| formula | space group | method | V/N [Å³ per atom] |
|---|---|---|---|
| CSi3 | P-4m2 | GFN1-xTB (tight binding) | 16.0 |